InGaZnO4 (amorphous, quench rate = 270 K/ps), O atom (bonded to 1 In and 2 Ga; 3.73 Å from the defect) at an O vacancy (charge +2; the missing O was bonded to 1 In and 2 Zn; nearest metals Zn at 1.9 Å, Zn at 2.3 Å, In at 2.4 Å, Zn at 3.3 Å and In at 3.3 Å) by HSE06 on r2SCAN geometries (remark: such values missed their lab check; a learned potential made the glass) → oxygen-17 quadrupolar coupling C_Q 3.62 MHz
amorphous indium gallium zinc oxide with an atomic ratio of In:Ga:Zn = 1:2:1, O atom (bonded to 2 Ga and 1 Zn; 3.37 Å from the defect) at an O vacancy holding one H (charge +1; as H on metal; the missing O was bonded to 1 In and 2 Ga; nearest metals Ga at 1.9 Å, In at 2.0 Å, Ga at 2.9 Å, In at 3.1 Å and Zn at 3.3 Å) by HSE06 on r2SCAN geometries (remark: such values missed their lab check; a learned potential made the glass; includes a lasting rearrangement of the glass) → oxygen-17 quadrupolar coupling C_Q 5.53 MHz
a-GaZnO (Ga:Zn = 5:1), O atom (bonded to 3 Ga at 1.84 to 1.93 Å) (the higher in coupling of 2 such), quenched structure 2, no defects by r2SCAN (remark: such values missed their lab check; a learned potential made the glass) → oxygen-17 quadrupolar coupling C_Q 5.62 MHz, EFG asymmetry parameter η 0.31
amorphous indium gallium zinc oxide with an atomic ratio of In:Ga:Zn = 2:1:1, O atom (bonded to 1 Ga and 3 Zn at 1.88 to 2.20 Å), quenched structure 4, no defects by r2SCAN with semicore states (remark: such values missed their lab check; a learned potential made the glass) → oxygen-17 quadrupolar coupling C_Q 3.44 MHz
amorphous In-Ga-Zn oxide (In:Ga:Zn = 1:3:6), O atom (bonded to 2 Ga and 1 Zn; 3.46 Å from the defect) at an O vacancy holding two H (charge +2; as one H on metal and a hydroxyl; the missing O was bonded to 1 Ga and 3 Zn; nearest metals Ga at 1.8 Å, Zn at 2.1 Å, Zn at 2.3 Å, Zn at 2.8 Å and Zn at 3.3 Å) by LAK on r2SCAN geometries (remark: such values missed their lab check; a learned potential made the glass; the structure isn't a minimum in HSE06) → oxygen-17 quadrupolar coupling C_Q 5.19 MHz
a-InZnO (In:Zn = 1:3), O atom (bonded to 1 In and 3 Zn; to 2 In and 2 Zn without the defect; 3.09 Å from the defect) at interstitial H (charge -1; as a hydroxyl; nearest metals Zn at 2.3 Å, Zn at 2.3 Å, Zn at 2.4 Å, Zn at 2.5 Å and Zn at 2.7 Å) by r2SCAN (remark: such values missed their lab check; a learned potential made the glass; it may ionize in a larger cell; metals trap two of the electrons, and in HSE06 such forms are almost never as stable as charge +1; includes a lasting rearrangement of the glass; the sign means little, as η is near 1) → oxygen-17 quadrupolar coupling C_Q 2.78 MHz, EFG asymmetry parameter η 0.97
amorphous indium gallium zinc oxide with an atomic ratio of In:Ga:Zn = 5:1:3, O atom (bonded to 2 In, 1 Ga and 1 Zn; 3.60 Å from the defect) at interstitial H (charge -1; as a hydroxyl; nearest metals Ga at 2.4 Å, Ga at 2.6 Å, Zn at 2.6 Å, In at 2.7 Å and In at 2.8 Å) by LAK on r2SCAN geometries (remark: such values missed their lab check; a learned potential made the glass; it may ionize in a larger cell; metals trap two of the electrons, and in HSE06 such forms are almost never as stable as charge +1; includes a lasting rearrangement of the glass) → oxygen-17 quadrupolar coupling C_Q 2.14 MHz
a-InGaO (In:Ga = 3:1), O atom (bonded to 3 In at 2.06 to 2.10 Å), quenched structure 1, no defects by r2SCAN with semicore states (remark: such values missed their lab check; a learned potential made the glass) → oxygen-17 quadrupolar coupling C_Q 6.03 MHz
amorphous indium gallium zinc oxide with an atomic ratio of In:Ga:Zn = 3:1:2, O atom (bonded to 2 In, 1 Ga and 1 Zn; to 1 In, 1 Ga and 1 Zn without the defect; 2.64 Å from the defect) at interstitial H (charge -1; as H on metal; nearest metals Zn at 1.7 Å, In at 1.9 Å, Ga at 2.4 Å, Zn at 3.2 Å and In at 3.3 Å) by HSE06 on r2SCAN geometries (remark: such values missed their lab check; a learned potential made the glass; usually not the lowest form at this charge) → oxygen-17 quadrupolar coupling C_Q 2.49 MHz
amorphous indium gallium zinc oxide with an atomic ratio of In:Ga:Zn = 4:2:3, O atom (bonded to 2 In and 1 Ga at 1.84 to 2.18 Å), quenched structure 5, no defects by r2SCAN with semicore states (remark: such values missed their lab check; a learned potential made the glass) → oxygen-17 quadrupolar coupling C_Q 5.74 MHz
amorphous Ga-Zn oxide (Ga:Zn = 1:1), O atom (of a hydroxyl; neighbours Ga at 1.87 Å (which has 4 O), Ga at 2.06 Å (5 O); H at 0.972 Å; 0.97 Å from the defect) at interstitial H (charge +1; as a hydroxyl; nearest metals Ga at 2.4 Å, Ga at 2.4 Å, Ga at 2.9 Å, Ga at 3.1 Å and Ga at 3.7 Å) by LAK on r2SCAN geometries (remark: such values missed their lab check; a learned potential made the glass) → oxygen-17 quadrupolar coupling C_Q 7.04 MHz, EFG asymmetry parameter η 0.79
amorphous Ga2O3, O atom (bonded to 4 Ga at 1.91 to 2.23 Å), defect-free, quenched sample 2 by r2SCAN (remark: such values missed their lab check; a learned potential made the glass) → oxygen-17 quadrupolar coupling C_Q -2.09 MHz, EFG asymmetry parameter η 0.81
amorphous In-Ga oxide (In:Ga = 2:1), O atom (bonded to 2 In and 1 Ga; 3.92 Å from the defect) at interstitial H (charge +1; as a hydroxyl; nearest metals Ga at 2.5 Å, Ga at 2.6 Å, In at 2.7 Å, In at 2.8 Å and In at 2.9 Å) by HSE06 on r2SCAN geometries (remark: such values missed their lab check; a learned potential made the glass) → oxygen-17 quadrupolar coupling C_Q 5.22 MHz
a-GaZnO (Ga:Zn = 2:1), O atom (bonded to 2 Ga and 1 Zn; 3.13 Å from the defect) at an O vacancy holding one H (charge +1; as H on metal; the missing O was bonded to 2 Ga and 1 Zn; nearest metals Ga at 1.8 Å, Zn at 2.2 Å, Ga at 2.8 Å, Ga at 3.1 Å and Ga at 3.3 Å) by r2SCAN (remark: such values missed their lab check; a learned potential made the glass) → oxygen-17 quadrupolar coupling C_Q 4.66 MHz, EFG asymmetry parameter η 0.08
amorphous indium gallium zinc oxide with an atomic ratio of In:Ga:Zn = 1:1:2, O atom (bonded to 1 In, 1 Ga and 1 Zn; 2.97 Å from the defect) at interstitial H (charge -1; as H on metal; nearest metals In at 1.8 Å, In at 1.9 Å, Zn at 2.2 Å, Zn at 2.9 Å and Zn at 3.2 Å) by HSE06 on r2SCAN geometries (remark: such values missed their lab check; a learned potential made the glass; usually not the lowest form at this charge; includes a lasting rearrangement of the glass; the sign means little, as η is near 1) → oxygen-17 quadrupolar coupling C_Q 3.73 MHz
In2O3 in the amorphous phase, O atom (bonded to 4 In; 3.41 Å from the defect) at an O vacancy (charge +2; the missing O was bonded to 3 In; nearest metals In at 2.2 Å, In at 2.6 Å, In at 2.7 Å, In at 3.4 Å and In at 3.7 Å) by r2SCAN (remark: such values missed their lab check; a learned potential made the glass; includes a lasting rearrangement of the glass) → oxygen-17 quadrupolar coupling C_Q -1.88 MHz, EFG asymmetry parameter η 0.13
amorphous indium gallium zinc oxide with an atomic ratio of In:Ga:Zn = 3:2:1, O atom (bonded to 2 In and 2 Ga; 2.57 Å from the defect) at interstitial H (charge -1; as H on metal; nearest metals In at 1.7 Å, In at 2.0 Å, Ga at 2.6 Å, Ga at 2.7 Å and Ga at 3.5 Å) by HSE06 on r2SCAN geometries (remark: such values missed their lab check; a learned potential made the glass; usually not the lowest form at this charge) → oxygen-17 quadrupolar coupling C_Q -3.07 MHz
amorphous indium gallium zinc oxide with an atomic ratio of In:Ga:Zn = 2:3:1, O atom (bonded to 1 In, 1 Ga and 1 Zn at 1.80 to 2.13 Å), quenched structure 2, no defects by r2SCAN (remark: such values missed their lab check; a learned potential made the glass) → oxygen-17 quadrupolar coupling C_Q 6.09 MHz, EFG asymmetry parameter η 0.20
amorphous indium gallium zinc oxide with an atomic ratio of In:Ga:Zn = 1:3:2, O atom (bonded to 1 Ga and 2 Zn; 2.63 Å from the defect) at interstitial H (charge -1; as H on metal; nearest metals Zn at 1.7 Å, Zn at 1.7 Å, Ga at 2.8 Å, Ga at 3.0 Å and Ga at 3.4 Å) by LAK on r2SCAN geometries (remark: such values missed their lab check; a learned potential made the glass; usually not the lowest form at this charge; the sign means little, as η is near 1) → oxygen-17 quadrupolar coupling C_Q -4.04 MHz
amorphous In-Ga oxide (In:Ga = 1:5), O atom (bonded to 3 Ga; 2.43 Å from the defect) at an O vacancy holding one H (charge -1; as H on metal; the missing O was bonded to 3 Ga; nearest metals Ga at 1.6 Å, In at 1.8 Å, Ga at 2.1 Å, Ga at 3.1 Å and Ga at 3.4 Å) by r2SCAN (remark: such values missed their lab check; a learned potential made the glass; metals trap two of the electrons, and in HSE06 such forms are almost never as stable as charge +1) → oxygen-17 quadrupolar coupling C_Q 6.44 MHz, EFG asymmetry parameter η 0.18
a-InGaO (In:Ga = 1:2), O atom (bonded to 3 Ga at 1.83 to 1.89 Å), quenched structure 2, no defects by r2SCAN (remark: such values missed their lab check; a learned potential made the glass) → oxygen-17 quadrupolar coupling C_Q 5.54 MHz, EFG asymmetry parameter η 0.35
amorphous In-Ga oxide (In:Ga = 1:1), O atom (bonded to 1 In and 2 Ga; 3.59 Å from the defect) at interstitial H (charge -1; as a hydroxyl; nearest metals Ga at 2.4 Å, In at 2.6 Å, Ga at 2.9 Å, Ga at 3.0 Å and Ga at 3.1 Å) by r2SCAN (remark: such values missed their lab check; a learned potential made the glass; metals trap two of the electrons, and in HSE06 such forms are almost never as stable as charge +1; includes a lasting rearrangement of the glass) → oxygen-17 quadrupolar coupling C_Q 3.68 MHz, EFG asymmetry parameter η 0.58
amorphous In-Ga-Zn oxide (In:Ga:Zn = 4:1:1), O atom (bonded to 2 In, 1 Ga and 1 Zn; 3.08 Å from the defect) at an O vacancy holding one H (charge -1; as H on metal; the missing O was bonded to 4 In; nearest metals Ga at 1.7 Å, In at 1.7 Å, In at 1.8 Å, In at 3.2 Å and Zn at 3.6 Å) by LAK on r2SCAN geometries (remark: such values missed their lab check; a learned potential made the glass; it may ionize in a larger cell; metals trap two of the electrons, and in HSE06 such forms are almost never as stable as charge +1; the sign means little, as η is near 1) → oxygen-17 quadrupolar coupling C_Q 1.18 MHz
a-InZnO (In:Zn = 5:1), O atom (bonded to 3 In and 1 Zn; 3.74 Å from the defect) at interstitial H (charge -1; as a hydroxyl; nearest metals Zn at 2.1 Å, In at 2.5 Å, In at 2.5 Å, In at 2.6 Å and In at 3.2 Å) by HSE06 on r2SCAN geometries (remark: such values missed their lab check; a learned potential made the glass; it may ionize in a larger cell; metals trap two of the electrons, and in HSE06 such forms are almost never as stable as charge +1) → oxygen-17 quadrupolar coupling C_Q -3.26 MHz